{"compound": "Sn3As2", "space_group": "Pn-3m", "system": "at 1.5 GPa", "method": "WC", "remark": "doubtful: the k-mesh, or the interpolation on it, may be too coarse", "DOS near EF (about ±0.2 eV) [states/eV per atom]": 0.282}
{"compound": "Sc3InO6", "space_group": "Pm, monoclinic", "system": "under an applied pressure of 4 GPa", "method": "GLLB-SC", "electron effective mass m* [m0]": 0.58}
{"compound": "W2Se3S", "system": "atomically thin sheet, +1.2% in-plane biaxial strain", "method": "r²SCAN", "remark": "doubtful", "ionization potential [eV]": 5.36}
{"compound": "SnTiSr2S6", "space_group": "P-3m1, trigonal", "method": "mBJ", "computed energy band gap [eV]": 0.87}
{"compound": "Zr2PbSnO6", "space_group": "Pmm2, orthorhombic", "system": "ε_[010] = -0.75%, uniaxial", "method": "GGA-PBE", "atomic volume [Å³ per atom]": 14.9}
{"compound": "MgCaTe2", "space_group": "P3m1, trigonal", "method": "PBE0@PBE", "computed smallest valence-to-conduction band gap at the same k-point [eV]": 3.798}
{"compound": "AlYN2", "space_group": "P4/mmm, tetragonal", "method": "r²SCAN", "compression modulus [GPa]": 189}
{"compound": "AlGaIn2S6", "space_group": "R3, rhombohedral", "method": "PBE+D3", "electron effective mass m* [m0]": 0.10}